First-principles data

| Compound | Symmetry | Case | Method | Remark | Result |
|---|---|---|---|---|---|
| Ru(C6H6)(chd) adsorbed on Ru(0001) precovered with 10.1 H per nm² | - | 1.59 nm² cell, chd: 1,3-cyclohexadiene | rev-vdW-DF2 | this method missed its lab check on clean surfaces; the search may have missed a lower arrangement of the layer | Ead (negative = bound) -1.45 eV; change in adsorption energy relative to the clean surface (positive = weaker binding) 0.31 eV |
| gaseous GeOBr2 | - | name: dibromooxogermanium | ωB97M-V//ωB97X-D3(BJ) | - | cation relaxation energy (E_relaxed − E_neutral geometry) -0.49 eV; energy change of the anion on relaxation from the neutral geometry -1.34 eV |
| gas-phase reaction AlH2(NHtBu) → AlH2(NH2) + Me2C=CH2 | - | - | ωB97M-V//PBE0-D3(BJ) | not checked against measurements | single-step enthalpy barrier at 298 K 309.6 kJ/mol; ΔG^‡ for one step at 298 K, 1 bar 309 kJ/mol; ΔG^‡ for one step at 500 K, 1 bar 308 kJ/mol; ΔG^‡ for one step at 700 K, 1 bar 307 kJ/mol |
| rock salt Ga0.75Sc0.25N with Gd on 16.7% of the cation sites | - | stress-free, one quasi-random Ga28Sc12Gd8N48 cell | DFT (r2SCAN) | the same calculation in HSE06 missed its lab check; 4f levels left out | theoretical band gap Eg (counting any defect levels) 2.02 eV |
| PTa | I41md | freestanding 1.74 nm (112) film, 16 atomic planes, top and bottom surfaces differ, upper one terminated by Ta | DFT (r2SCAN) | magnetic here, unlike the bulk, perhaps spuriously; functionals differ widely on its moments | max. site magnetic moment 0.43 μ_B; minimum atomic magnetic moment m_min (negative when opposite to the largest moment) -0.01 μ_B; sum of local magnetic moments per 32-atom cell 0.86 μ_B |
| amorphous 1:1:4 indium-gallium-zinc oxide | - | Zn atom (bonded to 4 O; 2.65 Å from the defect) at interstitial H (charge -1; as H on metal; nearest metals Zn at 1.6 Å, Zn at 2.0 Å, Zn at 2.5 Å, Zn at 2.7 Å and Zn at 3.1 Å) | HSE06 on r²SCAN geometries | such values missed their lab check; a learned potential made the glass; usually not the lowest form at this charge | ⁶⁷Zn C_Q 19.8 MHz |
| sphalerite-type ZnS(110) with a 2:1 mix of molecular and dissociated (SH + H) H2S, totaling one molecule per surface Zn | - | band of the S-H stretch of SH bonded to Zn (mixed with the S-H stretch of SH2 bonded to Zn; the higher in wavenumber of 2 such; one mode per cell), slab model with a cell area of 1.2 nm² | r²SCAN+rVV10 | - | average interatomic distance in the bonds that stretch 1.345 Å; k∥ (Cartesian, interatomic, along the bond) 24.9 eV/Å²; contribution of the assigned motion to the band 74 % |
| gaseous TeHMe | - | name: hydrido(methyl)tellurium | B2GP-PLYP-D3(BJ)//ωB97X-D3(BJ) | not checked against measurements; the ion is at best metastable | adiabatic EA with the anion optimized to a complex of weakly interacting fragments -0.11 eV; VDE (anion optimizes to a loose complex of fragments) 2.02 eV |
| non-crystalline InGaZnO4 formed by cooling at 270 kelvin per picosecond | - | Zn atom (bonded to 5 O; to 3 O without the defect; 2.26 Å from the defect) at an O vacancy holding one H (charge +1; as H on metal; the missing O was bonded to 1 In and 3 Zn; nearest metals Zn at 1.9 Å, Zn at 2.3 Å, In at 2.6 Å, Zn at 2.9 Å and Ga at 3.2 Å) | DFT (r2SCAN) | such values missed their lab check; a learned potential made the glass; includes a lasting rearrangement of the glass | ⁶⁷Zn C_Q 28.1 MHz; EFG asymmetry parameter η 0.57 |
| gaseous Ru(NH3) | - | name: ammineruthenium | CCSD(T)//ωB97X-D3(BJ) | not checked against measurements; a ground state's spin is unsure | ionisation energy (vertical) 5.80 eV; IE_ad 5.67 eV; EA (vertical) 0.58 eV; adiabatic EA with the anion optimized to a complex of weakly interacting fragments 0.84 eV |
| otherwise H-covered Si(001)-2×1 | - | reaction GeH3* + H* → GeH2* + H2(g) (elimination from an adsorbed fragment; the group's H leaves with the other site's H) at neighbouring atoms of two dimers in one row (Ge-GeH3 and Ge-H), 2.36 nm² cell | HSE06-D3(BJ)//r²SCAN+rVV10 | not checked against measurements | Ea 2.21 eV; reverse barrier from an intermediate 1.35 eV |
| reaction Al(MeCp)I* → Al(MeCp)* + I* on Al/Sc-terminated Al3Sc(111) | - | - | harmonic transition-state theory on r²SCAN+rVV10//rev-vdW-DF2 | the same calculation in rev-vdW-DF2 missed its lab check on barriers | log10 of the reverse rate constant in s⁻¹ at 300 °C, per site at unit coverages 8.7 |